First-principles data

crystal, space group, case, functional, remark, result
gaseous SeO2Br⁻, -, "singlet, anion of: bromodioxoselenium", ωB97X-D3(BJ), -, ZPVE 0.182 eV
Mo, Im-3m, "in tension along [221], other stresses relaxed", r2SCAN, past the first instability in r2SCAN, "lowest normal-mode frequency of a small supercell at tensile strain ε = 22.5% (centre-of-mass translations omitted, negative for an unstable mode) -1.45 THz"
gas-phase ion-pair formation e⁻ + ZnEt(OSiH3) → Zn(OSiH3)⁻ + C2H5⁺ + e⁻, -, -, CCSD(T)//ωB97X-D3(BJ), not checked against measurements, reaction threshold energy from thermochemistry at 0 K 9.12 eV
"Cu adatom on Cu(110), ε_biax = +1.5%", -, -, r2SCAN+rVV10, this method missed its lab check on metal adatoms, atomic adsorption energy with respect to the isolated atom (negative means binding) -3.760 eV
"zinc-blende ZnS(110), with one H2S for each top Zn, a third of them split into SH and H", -, "surface S atom (bonded to Zn, and to Mo of the adsorbate; accepting 2 H bonds from S; 0.2 Å below the adsorbate-free surface's top heavy atom) beside the adsorbed product of the step S-H* + MoO2Cl2 → S-MoO2Cl* + HCl, adsorption density 0.82 nm⁻²", r2SCAN+rVV10, "the surface is metastable, as it has a lower form; the product may have lower forms", r(S-Zn) 2.34 angstrom; substrate–adsorbate bond distance d(S–Mo) 2.25 angstrom; minimum H···A hydrogen-bond distance with this atom as acceptor A and S as donor 2.47 angstrom
amorphous SiO2 with 4.1 F per nm², -, "inhibitor layer of aniline (bound by aniline + F* → C6H6N* + HF), 1.45 nm² cell", HSE06-D3(BJ)//r2SCAN+rVV10, r2SCAN+rVV10 missed its lab check on layers' densities and losses; one patch of a glass that a learned potential made; the slab has a lower form; this layer may not form, "differential adsorption reaction energy per molecule, 0 → 0.7 molecules/nm² (negative = exothermic) 0.43 eV; differential adsorption reaction energy per molecule, 0.7 → 1.4 molecules/nm² (negative = exothermic) 0.11 eV; differential adsorption reaction energy per molecule, 1.4 → 2.1 molecules/nm² (negative = exothermic) 0.34 eV; differential adsorption reaction energy per molecule, 2.1 → 2.8 molecules/nm² (negative = exothermic) 0.41 eV"
Si2N2O, Cmc21, "vacancy of N next to a vacancy of Si, charge +1, spin 1, about C1 symmetry, nucleus: O with 2 Si at 1.62 to 1.63 Å, 2.62 Å from the atom with the most spin", HSE06, -, PAW-sphere p spin population of the atom 0.035 electrons
amorphous InGaZnO4 quenched at 270 K/ps, -, "In atom (neighbours O at 2.07, 2.08, 2.09, 2.16 and 2.57 Å; nearest metal Zn at 3.03 Å; 3.21 Å from the defect) at interstitial H (charge +1; as a hydroxyl; nearest metals Ga at 2.3 Å, Ga at 2.5 Å, In at 3.2 Å, Ga at 3.4 Å and In at 3.5 Å)", LAK on r2SCAN geometries, "such values missed their lab check, which had only other elements; a learned potential made the glass; includes a lasting rearrangement of the glass", ¹¹⁵In quadrupolar coupling constant C_Q 313 MHz; quadrupole asymmetry parameter η 0.62
hydroxylated m-ZrO2(-111) slab with 4.5 bridge-bonded OH per nm² of surface, -, "Mo atom (bonded to 6 C) of intact adsorbed Mo(CO)6, adsorption density 0.75 nm⁻²", PBEsol ΔSCF on r2SCAN+rVV10 geometries, not checked against measurements; less sure for a transition metal in a compound, core-level Mo 3d5/2 binding-energy shift (relative to Mo bonded to 6 C in gaseous hexacarbonylmolybdenum) -0.67 eV
the aqueous equilibrium [In(H2O)6]³⁺ + C5H7O2⁻ ⇌ [In(C5H7O2)(H2O)4]²⁺ + 2 H2O, -, "ligand, in any protonation state: acetylacetonate", DLPNO-CCSD(T)/CBS//B3LYP-D4 plus ωB97M-V/SMD solvation with no outer waters, the same calculation in ωB97M-V/SMD missed its lab check; the method's mean absolute error on like measurements is 9.5 log units; a structure keeps a stray imaginary mode, log10 of the association constant at 25 °C 21.4
surface step CoCl* + H* → Co* + HCl* on the Co/Si-terminated CoSi2(110) surface, -, -, harmonic transition-state theory on RPBE//rev-vdW-DF2, -, "log10 k_fwd (s⁻¹ per site, unit coverages) at 200 °C 7.3; log10 k_fwd (s⁻¹ per site, unit coverages) at 300 °C 8.3; log10 k_fwd (s⁻¹ per site, unit coverages) at 400 °C 9.0; log10(k_rev/s⁻¹) at 300 °C, per site at unit coverages 10.7"
bare tungsten(110), -, "HfCl4 adsorbed on a full inhibitor layer of hexafluoroacetylacetone (enol) (bound by Hhfac → C5HO2F6* + ½ H2; 2.0 per nm²), A = 1.48 nm² per cell", transition-state theory on r2SCAN+rVV10, not checked against measurements; with estimated vibrations, "Arrhenius E_des for intact molecular desorption at 250 °C 0.69 eV; log10(A_des / s⁻¹) for molecular desorption at 250 °C 18.3; log10[k_des,mol (s⁻¹)] at 150 °C 10.1; log10[k_des,mol (s⁻¹)] at 250 °C 11.7; log10[k_des,mol (s⁻¹)] at 350 °C 12.7"